Simulation summary

CaPd5AlGa in Cmcm by LDA (remark: doubtful: it includes the strain energy of another functional's geometry) → enthalpy of formation -0.74 eV per atom